Simulation summary

Calculations on monoclinic Bi2Se2S (P2/m) with PBE0@PBE yield a calculated E_gap of 1.4 eV.